Simulation summary

Bi-site Se in Sc2SbBi in No. 57 (site fraction 1/8) was studied in DFT-PBEsol, where its mean density of states in a window of roughly ±0.4 eV centred on EF equals 0.338 states/eV per atom. Sc6Sn2N in No. 225 was studied in DFT-HSE06, where its mean density of states in a window of roughly ±0.4 eV centred on EF equals 0.852 states/eV per atom. A neutral O vacancy in rutile-type ZrO2 in P42/mnm (24-atom cell) was studied in DFT-PBEsol, where its computed largest Eg near the Fermi energy equals 2.637 eV and its computed energy gap between occupied and unoccupied states equals 0.565 eV. Measurements on ZrO2 (phase not stated) find a band gap of 5.8 eV (gate oxide). The (110) surface of TiVFeCo in F-43m (6.1 Å film) was studied in DFT-PBEsol, where its surface energy γ equals 2.38 J m-2. The (110) surface of CoPt2Ni in Pmm2 (6.5 Å film) was studied in HSEsol, where its work function Φ equals 5.02 eV. Within optPBE-vdW, Ta substituting for Sc in ScAgGa in P63/mmc (1 in 12) is found to have a mean density of states in a window of roughly ±0.4 eV centred on EF of 0.587 states/eV per atom. The (100) surface of Cs2SbOF5 in No. 107 (12.6 Å slab) was studied in HISS (remark: doubtful: it includes the strain energy of another functional's geometry), where its surface energy γ equals 0.10 J m-2. Within DFT-r2SCAN, Sb substituting for Pd in L12 Pd3Sn in Pm-3m (1 in 24) is found to have a substitutional energy of 1.56 eV. La3ScI4Br4 in No. 8 was studied in rVV10, where its bulk modulus equals 19 GPa. Within vdW-DF3-opt2, a neutral Bi interstitial in TaBi6O12 in R-3 (38-atom cell) is found to have a mean density of states in a window of roughly ±0.4 eV centred on EF of 0.119 states/eV per atom. Within DFT-PBEsol, Pd6Te5S in R32 is found to have a volume of 20.2 Å³/atom. Within optB88-vdW, a neutral vacancy on the S sublattice (site 1 of 4) in KYGeS4 in No. 4 (28-atom supercell, referenced to the pure elements) (remark: doubtful: it includes the strain energy of another functional's geometry) is found to have a formation enthalpy of 1.88 eV.